DFT results

GeP (C2/m), sheet, 3 layers / HSE06@PBE / ionization potential: 4.95 eV
AgP2 (P21/c), (001) surface, 18.1 Å film / HSE06@PBE / ionization potential: 5.51 eV